Computed values

According to r2SCAN on r2SCAN+rVV10 geometries, one triplet O2 molecule in amorphous SiCN:H dielectric whose H atomic fraction is 21% (represented by Si46N32C26H28) (at one cell's lowest site, centred 2.49 Å from the nearest atom of the undisturbed glass, closest contact O to H 2.44 Å) (remark: not checked against measurements; the glass is a bond-switching model; the search can miss sites where the gas takes an electron or reacts; for the intact gas, which may also react with the glass) has a solution energy (relative to the free gas, negative if bound) of -0.05 eV.
At the r2SCAN+rVV10 level, the reaction Hf(NMe2)4 → C8H23HfN4* + H* (by C-H scission; Hf(NMe2)4 = tetrakis(dimethylamido)hafnium) at a full inhibitor layer of pyrrole (bound by pyrrole → C4H4N* + ½ H2; 4.0 per nm²), less one molecule per cell, on bare Cu(111) (1.48 nm² cell) shows a transition-state C–H distance (reacting atoms) of 1.77 angstrom, a transition-state H–Cu distance (reacting atoms) of 1.77 angstrom and a transition-state C–Cu distance (reacting atoms) of 3.24 angstrom.